| Formula | Symmetry | Case | Theory | Remark | Result |
|---|---|---|---|---|---|
| Ru | Fm-3m | Mo substituting for Ru at the (111) coherent twin boundary | r2SCAN meta-GGA | - | net atomic charge of Mo from Bader analysis, site nearest the fault plane 0.86 e; d_NN(Mo), site closest to fault plane 2.654 Å; Bader charge of Mo far from the fault 0.84 e; shortest bond length of Mo in the bulk-like region away from the fault 2.687 Å; defect relaxation volume away from the fault, in the bulk-like region 2.0 Å^3 |
| InGaZnO4 (R3m) with F on 2.78% of the O sites (1.4×10²¹ cm⁻³) | - | crystal with Ga and Zn in separate layers, periodic array of neutral dopants, site beside 1 Ga and 3 Zn, at the undoped r2SCAN lattice, site symmetry m, no spin-orbit coupling | LAK on r²SCAN geometries | the same calculation in HSE06 missed its lab check; another form is close in energy, and other methods may prefer it | computed bandgap shift upon doping, measured between the host-like band edges 0.035 eV |
| the aqueous cleavage of the Si-N bond of Si(NH2)2(OH)-NHSiH3 (a cluster model of silicon nitride) by NH2O⁻ | - | 3 further explicit waters, etchant at 1 mol/L, associative path | LC-ωPBE-D3(BJ)/SMD//B3LYP-D4 | this method missed its lab check; in ωB97M-V/SMD it lies below a neighboring minimum, so is no barrier from that side | TS3 free energy vs. free reactants (Si-N bond rupture, 25 °C) 52.5 kJ mol⁻¹ |
| monoclinic ZrO2 | P21/c | substitutional Al on the Zr site, each chemical potential set to the energy per atom of the pure element | HSE06 hybrid DFT | a hybrid suits this metal reservoir poorly; not checked against measurements | formation energy with the Fermi level at midgap 3.84 eV; ground-state defect charge for E_F − E_V = E_g/2 -1 e; formation energy at the VBM for charge state +1 3.81 eV; formation energy at the VBM for charge state -1 6.48 eV |
| lone Ge adatom on pristine Si(100) (asymmetric dimers, p(2×2) periodicity) | - | - | HSE06+D3(BJ)//r²SCAN+rVV10 | not checked against measurements; probably depends on the cell's size; D3's coefficients switch near this geometry | adatom adsorption energy E_ads (gas-phase atom as zero, negative if bound) -3.730 eV |
| 2-atom Ti cluster on α-cristobalite SiO2(101) with 4.9 F per 100 Å² | - | before reaction with the surface | HSE06+D3(BJ)//r²SCAN+rVV10 | the same calculation in r2SCAN+rVV10 missed its lab check; rests on an intact structure that is metastable against reacting with the surface; the flat form isn't level | energy of the heaped or upright form less the flat-lying form 1.65 eV |
| Si(100)-(2×1) with Cl-Si-Si-Cl dimers versus OH-terminated amorphous SiO2 (4.1 groups/nm²) | - | initial uptake of SiH3Cl with no inhibitor, partial pressure of the precursor: 10 Pa | transition-state theory on ωB97M-V//r²SCAN+rVV10 (no better than guessing on published processes) | r2SCAN+rVV10 missed its lab check on sticking probabilities; first steps on ideal surfaces, not a film's selectivity; one patch of a glass that a learned potential made; the limits are for a further step that takes 1 s or no time; the slab has a lower form; this approach missed its lab check on selectivity | log10 relative uptake rate (Cl-terminated Si vs. SiO2, 400 °C, lower limit) -20.3; log10 relative uptake rate (Cl-terminated Si vs. SiO2, 500 °C, lower limit) -19.4; log10 relative uptake rate (Cl-terminated Si vs. SiO2, 600 °C, lower limit) -18.7; upper limit of the log10 uptake rate ratio, Cl-terminated Si vs. SiO2, at 400 °C -6.0; upper limit of the log10 uptake rate ratio, Cl-terminated Si vs. SiO2, at 500 °C -5.2; upper limit of the log10 uptake rate ratio, Cl-terminated Si vs. SiO2, at 600 °C -4.5 |
| InP | F-43m | ordered alloy with Ga on 1 of 4 In sites, neutral In3GaP4 cell of symmetry P-43m, in tension along [111], other stresses relaxed | r2SCAN meta-GGA | - | ΔV/V_0 at 13.2% tensile strain 9.2 %; ΔV/V_0 at 14.1% tensile strain 9.9 %; ΔV/V_0 at 14.6% tensile strain 10.3 %; ΔV/V_0 at 14.8% tensile strain 10.6 %; ΔV/V_0 at 15% tensile strain 10.7 % |